Calculated properties

formula	space group	case	theory	remark	result
ZnFrAs	P63/mmc, no. 194	neutral Li interstitial defect, 24-atom simulation cell	DFT-r2SCAN	-	maximum change in position of a host atom 0.804 angstrom
Ga7P2As2Sb3	P1, no. 1	substitutional Al on the Ga site (next to 4 Sb), 1 of 14 replaced	vdW-DF3-opt1	doubtful: it includes the strain energy of another functional's geometry	substitution energy -0.07 eV
FeTaB(10-10)	P-62m, no. 189	film thickness 10.2 Å	DFT-PBEsol	-	surface energy σ 4.08 J m-2
chalcopyrite AlCuSe2	-	substitutional Te on the Al site, 1 of 8 replaced	r2SCAN+D3(BJ)-ATM	doubtful	net magnetic moment of the simulation cell (spin only) 0.333 Bohr magnetons; maximum site-projected spin moment 0.077 Bohr magnetons
AuPd3P8	R-3, no. 148	-	BEEF-vdW	-	near-Fermi-level density of states (DOS, window half-width ≈ 0.4 eV) 0.356 states/eV per atom
RhNb(001)	Pmma, no. 51	film thickness 4.8 Å	DFT-r2SCAN	-	surface energy σ 2.15 J m-2
Ba3As2P	P-62m	neutral H interstitial, 36-atom cell	DFT-HSE06	-	theoretical width of the largest electronic gap close to EF 0.858 eV; theoretical energy separation between the highest filled and lowest empty states 0.000 eV
La2Pd2Pb	P4/mbm	-	DFT-HSE06	-	near-Fermi-level density of states (DOS, window half-width ≈ 0.4 eV) 0.472 states/eV per atom